Calculated properties

Crystal	System	Functional	Remark	Result
interstitial hydrogen near the interfaces of SiO₂ on the polar basal faces of 4H-SiC	0.3 Å into the amorphous SiO2 from interface 2, the C face, (000-1), of 4H-SiC against SiO2, bonded to 1 C + 1 Si at charge +1, bonded to 1 Si at charge -1	TASK	one site in one model; not converged with the cell's size; its depth differs with its charge; the same calculation in HSE06 missed its lab check	E_t − E_v (0/-1), 4H-SiC 1.89 eV
near-interface O vacancy in Al₂O₃/4H-SiC(0001)	5.3 Å into the amorphous Al2O3 from interface 2, the C face, (000-1), of 4H-SiC against Al2O3, at a site bonded to 3 Al	hybrid DFT (HSE06)	one site in one model; a metastable level; not converged with the cell's size; this method missed its lab check	E_t − E_v (+1/0), 4H-SiC 1.72 eV; +1/0 transition level below the CBM of 4H-SiC 1.41 eV; +1/0 trap level above the valence band edge of amorphous Al₂O₃ 3.69 eV; E_CBM(a-Al₂O₃) − ε(+1/0) 1.75 eV